DFT results

With optB88-vdW//r2SCAN+rVV10, we obtain for the reaction Mo(CO)6 → Mo(CO)5* + CO* at a full inhibitor layer of trimethoxy(phenyl)silane (bound by SiPh(OMe)3 → SiC9H13O3* + ½ H2; 1.3 per nm²) on bare (110) face of molybdenum (supercell area of 1.54 nm²) (remark: not checked against measurements) a final-state energy with products adsorbed, relative to reactants at infinite separation of -3.18 eV.
Calculations on monoclinic (P21/c) Hf0.75Zr0.25O2 with Sr on 3.12% of the cation sites and compensating vacancies on 1.56% of the O sites (stress-free, one quasi-random Hf23Zr8SrO63 cell) with LDA (remark: not checked against measurements) yield a min(a_pc, b_pc, c_pc) of 5.069 Å, a b_pc (a_pc ≤ b_pc ≤ c_pc) of 5.164 Å and a length of the longest pseudocubic cell edge of 5.234 Å.
Calculations on Zr on Mg's site in MgZn7Se8 (F-43m) (an ordered alloy, in the growth that favours it most, with chemical potentials relative to the elements of -1.49 eV for Zr and -1.28 eV for Mg) with r2SCAN with HSE06 band edges (remark: not checked against measurements) yield an E_f(q = +2, E_F = E_VBM) of -1.36 eV, an E_f(q = +1, E_F = E_VBM) of 0.14 eV, an E_f(q = 0, E_F = E_VBM) of 2.46 eV and a formation energy ΔE_f with the Fermi level at the center of the bandgap of 1.14 eV.
Calculations on a single Ta-for-Al substitution in the terminating Al plane of RuAl(100) with RPBE on rescaled rev-vdW-DF2 geometries (remark: the same calculation in rev-vdW-DF2 missed its lab check on pure metals) yield an energy to replace one aluminum atom with tantalum using the elemental solids as reservoirs of 0.87 eV and an energy change on moving the impurity to this site from an equivalent site 5.8 Å below the surface of 1.36 eV.
Calculations on a carbon interstitial defect in copper (Cu) (Fm-3m, No. 225) with PBEsol + defect scattering theory yield a dρ_0/dc (c → 0) of 8.11 μΩ cm per at.%.
With HSE06, we obtain for a gallium dopant on a boron site in zincblende boron phosphide (F-43m, No. 216) (neutral charge state) a separation between the gallium atom and each of its 4 nearest phosphorus atoms of 2.19 Å and a Ga–P bond-stretching force constant (4 nearest P neighbours) of 14.0 eV/Å².
Calculations on polar orthorhombic (Pca21) HfO2 with Ce on 6.25% of the cation sites ((111)-oriented film at +1% biaxial strain, single Hf30Ce2O64 special quasirandom structure, lowest unconstrained polarization-switching path found for 32 formula units) with HSE06 on r2SCAN+rVV10 geometries (remark: not checked against measurements) yield an activation barrier for ferroelectric switching of 69.3 meV per formula unit.
Calculations on N(i) diffusion in zirconium (Zr) (P6_3/mmc, No. 194) with r2SCAN+rVV10 on rescaled r2SCAN geometries (remark: the same calculation in r2SCAN missed its lab check on diffusivities) yield a migration barrier for 3D diffusion without ZPE correction of 2.50 eV and an E_m for 3D diffusion (incl. r2SCAN ZPE) of 2.48 eV.